{"formula": "MgCN2 (magnesium carbodiimide)", "sg": "R-3m", "xc": "r²SCAN", "magnetic moment [μB/atom]": 0.0}